Calculated properties

Compound	Symmetry	Case	Theory	Remark	Surface energy σ [J/m²]
Sc2Zn	Cmcm	(010) surface	r2SCAN meta-GGA	-	1.3
tetragonal Ba₂YFe₃O₈	P4/mmm	(103)-oriented surface	r2SCAN meta-GGA	-	1.1
trigonal BaGdZn₂Ge₂	P-3m1	(10-12)-oriented surface	r2SCAN meta-GGA	-	0.9
orthorhombic Mg₂Zn₃Sn₆	Cmcm	(151)-oriented surface	r2SCAN meta-GGA	perhaps lowered by a distortion	0.4
Ta6AlSb	Pm-3	(321) surface	DFT (PBEsol)	-	2.3
orthorhombic magnesium sulfate	Pnma	(111)-oriented surface	r²SCAN+rVV10	-	0.8
Ca2Cu2Si	C2/c	(010) surface	r2SCAN meta-GGA	-	0.9
B20 manganese monosilicide	P2₁3	(201)-oriented surface	r2SCAN meta-GGA	-	1.9